Computed values

At the optB88-vdW//r²SCAN+rVV10 level, the reaction RuCpEt(CO)2 → Ru(C5H5)Et(CO)* + CO* (RuCpEt(CO)2 = dicarbonyl(cyclopentadienyl)(ethyl)ruthenium) at a full inhibitor layer of bis(dimethylamino)dimethylsilane (bound by SiMe2(NMe2)2 → SiC6H17N2* + ½ H2; 1.9 per nm²) on bare Ru(0001) (1.57 nm² cell) (remark: not checked against measurements; the inhibitors move aside, over an unknown barrier) shows a reaction energy from the separated reactants to the adsorbed products of -0.64 eV.

According to RPBE//rev-vdW-DF2, acac* → CH3C(O)CC(CH3)O* + H* on the Mo(110) surface (acac: acetylacetonate) (remark: not checked against measurements) has a reaction energy E_rxn, non-interacting separate adsorbates of -0.58 eV.

According to rev-vdW-DF2//r²SCAN+rVV10, the reaction Si-H* + SiMe3(NMe2) → Si-SiMe3* + HNMe2 (SiMe3(NMe2) = (dimethylamino)trimethylsilane) on hydrogen-terminated 4H-SiC(0001) surface with one H bonded to each topmost Si (0.98 nm² cell) (remark: not checked against measurements; on the hexagonally stacked one of this polytype's two terraces) has a reaction energy from the separated reactants to the adsorbed products of 0.47 eV, an overall reaction energy, separated reactants to separated products of 0.76 eV and a gaseous product desorption energy of 0.29 eV.

According to r²SCAN+rVV10, the reaction MoO2Cl2 → MoOCl2* + O* at a full inhibitor layer of acetylacetone (enol) (bound by Hacac → C5H7O2* + ½ H2; 2.7 per nm²), less one molecule per cell, on clean cobalt (0001) surface (1.47 nm² cell) (remark: not checked against measurements) has a reaction energy from the separated reactants to the adsorbed products of -2.06 eV.

According to r²SCAN+rVV10//rev-vdW-DF2, the reaction C2H4* → 2 CH2* on Ir(211) (remark: not checked against measurements) has a reaction energy E_rxn, non-interacting separate adsorbates of -0.26 eV.

According to RPBE//r²SCAN+rVV10, the reaction H* + H* → H2(g) (recombinative desorption; both atoms leave one Si atom) with both atoms from the first of two neighbouring top atoms that aren't dimerised (SiH-H and SiH-H) on H-covered Ge(001)-2×1, with its top layer of Si (2.56 nm² cell) (remark: not checked against measurements) has an energy change of reaction, final state = separated products of 1.34 eV, a pre-desorption reaction energy (to adsorbed products) of 1.41 eV and a ΔE_des of the gaseous product of -0.07 eV.

According to rev-vdW-DF2, the reaction cyclo[CH2CHCHCHCHCH]* → C6H6* + H* on Ru/Si-terminated CsCl-type RuSi(110) (remark: not checked against measurements) has a reaction energy E_rxn, non-interacting separate adsorbates of -0.01 eV.

At the rev-vdW-DF2//r²SCAN+rVV10 level, the reaction GaCl2* → GaCl* + Cl* (decomposition of an adsorbed fragment; the group's Cl moves to a surface Si atom that is three or more bonds from its site, and its Ga atom bonds to a surface Si atom that is two bonds from its site) at the two atoms of one dimer (Si-GaCl2 and Si-Cl) on otherwise clean silicon (001)-(2×1) surface (2.36 nm² cell) (remark: not checked against measurements; a state with two lone dangling bonds may have a lower, spin-polarized form; the reference surface isn't in its lowest form) shows a reaction energy (ΔE_rxn) of -0.54 eV.

According to RPBE//rev-vdW-DF2, cleavage of hydrogen from surface-bound SiH3F, with SiH2F and H both staying adsorbed, on TaSi2(10-12) terminated by silicon (remark: not checked against measurements) has a reaction energy E_rxn, non-interacting separate adsorbates of -0.24 eV.

According to RPBE//r²SCAN+rVV10, the etch step *NiCl + *Cl → NiCl2(g) (the Ni is an adatom, and takes Cl from the terrace) on Cl-covered NiAl(110) (4.3 Cl/nm² on the terrace) (0.92 nm² cell) (remark: not checked against measurements; the open-shell product is less sure) has a reaction energy with the separated products as the final state of 1.63 eV and an E_des (from the most stable adsorbed form found) of 1.86 eV.

According to rev-vdW-DF2, the dissociation of adsorbed COOH into adsorbed CO2 and H on Rh(111) (remark: not checked against measurements) has a reaction energy E_rxn, non-interacting separate adsorbates of 0.13 eV.

At the RPBE//rev-vdW-DF2 level, the splitting of adsorbed CH2CHCH into adsorbed CHCHCH and one hydrogen adatom on the silicon-terminated (10-11) plane of hexagonal MoSi2 (remark: not checked against measurements) shows a reaction energy E_rxn, non-interacting separate adsorbates of -0.32 eV.

According to optB88-vdW//rev-vdW-DF2, breakdown of CH2OH already adsorbed on copper (111) into CH2* and OH* (remark: not checked against measurements) has a reaction energy E_rxn, non-interacting separate adsorbates of -0.13 eV.

According to ωB97M-V//r²SCAN+rVV10, the reaction O-H* + RuCp2 → O-Ru(C5H5)* + CpH (RuCp2 = bis(cyclopentadienyl)ruthenium) at a full inhibitor layer of bis(dimethylamino)dimethylsilane (bound by SiMe2(NMe2)2 + H* → SiC4H12N* + C2H7N; 2.1 per nm²) on a-SiO2 with an OH site density of 4.1 sites/nm² (1.45 nm² cell) (remark: not checked against measurements; one patch of a glass that a learned potential made; the slab has a lower form) has a reaction energy from the separated reactants to the adsorbed products of 1.08 eV.

At the optB88-vdW//rev-vdW-DF2 level, the reaction SiH3SiHSiH3* → SiH3SiH* + SiH3* on Si-terminated NbSi2(10-12) (remark: not checked against measurements) shows a reaction energy E_rxn, non-interacting separate adsorbates of -0.57 eV.